Simulation summary

Q: What does r²SCAN+rVV10 give for a neutral tellurium vacancy defect in MoSeTe (P63mc) (periodic cell with 24 atoms)?
A: The average outward displacement of the defect's nearest neighbors is -0.068 Å and the largest atomic shift in the host crystal is 0.082 Å.

Q: What does r2SCAN meta-GGA give for a neutral carbon antisite on the molybdenum site in C5MoSi2Ta2 (P3m1) (periodic cell with 40 atoms)?
A: The average outward displacement of the defect's nearest neighbors is -0.418 Å and the largest atomic shift in the host crystal is 0.585 Å.

Task: estimate the r2SCAN meta-GGA result for a neutral vanadium vacancy defect in N5Ta4V (P-6m2) (periodic cell with 40 atoms).
Answer: average outward displacement of the defect's nearest neighbors 0.106 Å and largest atomic shift in the host crystal 0.148 Å

Q: What does r2SCAN meta-GGA give for a neutral palladium vacancy defect (next to 3 Ag, 3 Cu and 6 Pd) in AgCu2Pd3 (P-3m1) (periodic cell with 54 atoms)?
A: The average outward displacement of the defect's nearest neighbors is -0.043 Å and the largest atomic shift in the host crystal is 0.078 Å.